wurtzite ZnO alloyed with Li and Sc at 4.17% and 4.17% of the cation sites, respectively, zero stress, single Zn44Li2Sc2O48 SQS, homogeneous polarization switching via the nonpolar h-BN-like phase / r2SCAN+rVV10 / mean anion–cation relative displacement 1.227 angstrom / effective anion charge averaged over the switching path -2.00 e
Pca21 ZrO2 with N replacing 3.12% of the anions and Cl replacing 3.12% of the anions, zero stress, Zr32O60N2Cl2 supercell, homogeneous switching with the polar and spacer layers exchanging roles / r2SCAN+rVV10 / mean anion–cation relative displacement 0.461 angstrom / effective anion charge averaged over the switching path -1.92 e
polar orthorhombic (Pca21) HfO2 with Gd on 12.5% of the cation sites and F on 6.25% of the anion sites, stress-free, one quasi-random Hf28Gd4O60F4 cell, uniform polarization reversal through the tetragonal structure / r2SCAN+rVV10 / mean anion–cation relative displacement 0.557 angstrom / effective anion charge averaged over the switching path -1.83 e
Hf0.5Zr0.5O2, polar orthorhombic phase (Pca21), biaxially strained (-1%) (011) film, single Hf16Zr16O64 SQS, coherent polarization reversal through the tetragonal structure / r2SCAN+rVV10 / mean anion–cation relative displacement 0.587 angstrom / effective anion charge averaged over the switching path -1.97 e
La/W co-substituted Pca2₁ ZrO2 (La on 6.25% of cation sites, W on 3.12% of cation sites), zero external stress, one special quasi-random Zr29La2WO64 cell, domain-wall-free switching with interchange of the spacer and polar layers / r2SCAN+rVV10 / mean anion–cation relative displacement 0.563 angstrom / effective anion charge averaged over the switching path -1.97 e
Ba/Ta co-substituted Pca2₁ Hf0.5Zr0.5O2 (Ba on 3.12% of cation sites, Ta on 6.25% of cation sites), zero external stress, one special quasi-random Zr15Hf14Ta2BaO64 cell, domain-wall-free switching with interchange of the spacer and polar layers / r2SCAN+rVV10 / mean anion–cation relative displacement 0.580 angstrom / effective anion charge averaged over the switching path -1.96 e